| formula | space group | case | method | remark | result |
|---|---|---|---|---|---|
| B1 Si2 Ta1 | #156 | - | DFT-PBEsol | - | lowest ω_opt(Γ) (< 0 if imaginary) 229.8 cm-1 |
| SnPbSi6 | R3m | -1.5% biaxial strain in the (0001) plane, other dimensions held | optB88-vdW | - | strain energy Es 5.876 meV per atom; average in-plane stress (tensile positive) -2.682 GPa |
| SnSiO4 | C2 | +2% uniaxial strain along [100], other dimensions held | DFT-PBE | - | average nearest-neighbor distance 1.708 Å; distance from silicon to the closest atom in its first coordination shell 1.622 Å; longest Si–X distance (X = first-shell neighbor) 1.643 Å |
| Hf1 In2 Mn1 Si2 | #164 | - | DFT-PBE | - | theoretical energy band gap 0.0 eV |
| Hf2 La1 Na1 O6 | #38 | started as Amm2 | DFT-PBEsol | doubtful: it includes the strain energy of another functional's geometry | formation enthalpy -3.4 eV atom⁻¹ |
| Co2 Mo1 Ti1 | #225 | - | DFT-PBE | - | C12 166.8 GPa; C44 91.32 GPa; maximum site-projected spin moment 1.440 μB; ν_VRH 0.343; longitudinal wave speed cL in a polycrystal 5.996 km s⁻¹; speed of sound (shear waves, polycrystal) 2.931 km s⁻¹ |
| Si3Sb4 | P63 | - | LAK | doubtful: it includes the strain energy of another functional's geometry | formation enthalpy 0.5 eV atom⁻¹ |
| Ba3 O7 Zr2 | #139 | - | DFT-PBE | - | theoretical energy band gap 3.2 eV |